First-principles data

- Sn2Zn3O5 (space group R3m): DFT (PBEsol) formation energy -1.26 eV atom⁻¹
- Zr3Sn3N8 (space group Imm2): r2SCAN meta-GGA (remark: doubtful: it includes the strain energy of another functional's geometry) formation energy -0.77 eV atom⁻¹
- Ba2Cr2Ir4Ge3 (space group Cmcm): DFT (PBE) formation energy -0.14 eV atom⁻¹
- WRu3 (space group R-3m): DFT (PBE) (remark: doubtful: it includes the strain energy of another functional's geometry) formation energy 0.40 eV atom⁻¹